First-principles data

formula  functional  remark  transition-state energy relative to the adsorbed reactant [eV]  E<sub>a</sub>,app (from the gas-phase reactant) [eV]
reaction Ru(CH3)Cp(CO)2* → Ru(CH3)Cp(CO)* + CO* on Ru(0001)  r2SCAN+rVV10//rev-vdW-DF2  the same calculation in rev-vdW-DF2 missed its lab check; the saddle has no imaginary mode on a rigid slab; it probably has a faster way to split  0.21  -3.13